Simulation summary

formula & symmetry & system & theory & remark & highest stable charge [e] & lowest stable charge [e] \\
\hline
N adsorbed on free-standing single-layer MoSi$_2$N$_4$ & - & - & dielectric-dependent range-separated hybrid r2SCAN & - & 1 & -1 \\
cristobalite-like germanium diselenide & I$\bar{4}$2d & interstitial W (W$_{\mathrm{i}}$) & DD-RSH-CAM & a lower state may be missing; a further charge may be stable; this method missed its lab check & 3 & -4 \\